DFT results

When the reaction CH3CCH* → CH3CC* + H* on Rh(111) is calculated with harmonic transition-state theory on RPBE//rev-vdW-DF2, the lg(k_fwd/s⁻¹) at 200 °C is 3.8, the lg(k_fwd/s⁻¹) at 300 °C is 5.6, the lg(k_fwd/s⁻¹) at 400 °C is 6.8, the log10 of the reverse reaction rate per site in s⁻¹ at unit coverages and 300 °C is 7.4 and the log₁₀ of the surface reaction probability per collision from the gas phase at 300 °C is 0.0.
When MoO2Cl2 adsorbed on a full inhibitor layer of trimethoxy(propyl)silane (bound by Si(nPr)(OMe)3 → SiC5H13O2* + CH2O* + ½ H2; 2.0 per nm²) on bare Mo(110) (1.54 nm² cell) is calculated with transition-state theory on r2SCAN+rVV10 (remark: not checked against measurements; it binds more strongly between the inhibitors; the adsorbed precursor is ionized, so this holds only at about one per cell; with estimated vibrations), the Arrhenius activation energy E_a,des for desorption of the intact molecule, T = 400 °C is 0.96 eV, the log10 of the attempt frequency for molecular desorption in s⁻¹ at 400 °C is 16.4, the log10(k_des/s⁻¹) for molecular desorption at 250 °C is 7.2, the log10(k_des/s⁻¹) for molecular desorption at 400 °C is 9.3 and the log10(k_des/s⁻¹) for molecular desorption at 550 °C is 10.5.
We ran r2SCAN ΔSCF on r2SCAN+rVV10 geometries on a C atom (bonded to 2 H, C and Al; one of 3 alike) of intact adsorbed AlEt3 on amorphous SiO2 with 4.1 Si-CH3 per nm² (coverage 0.69 per nm²) (remark: not checked against measurements; one small patch, and a learned potential made the glass; at best metastable, as a reacted form is lower) and found that its C 1s CLS (ref. C bonded to 2 H, C and Al in AlEt3 gas) is -1.73 eV, its initial-state part of the C 1s shift (relative to C bonded to 2 H, C and Al in gaseous AlEt3) is -1.00 eV and its final-state (screening) part of the C 1s shift (relative to C bonded to 2 H, C and Al in gaseous AlEt3) is -0.73 eV.
We ran r2SCAN+rVV10 on a vacuum-separated HfO2 (011) slab containing 8 cation planes and constructed from the non-centrosymmetric orthorhombic structure (space group Pca2_1) (polar axis c, 1×2 cell, with 1 × (O²⁻ added on the positive face and O²⁻ taken off on the negative face) per 74 Å² cell) (remark: not checked against measurements; the k-mesh can miss a band edge) and found that its ionization energy at the positive polar face is 5.58 eV, its IE of the P⁻ face is 5.81 eV, its E_vac − E_CBM at the positive polar face is 2.22 eV, its EA of the negatively polarized surface is 2.44 eV and its computed band-gap energy (counting any surface states) is 3.37 eV.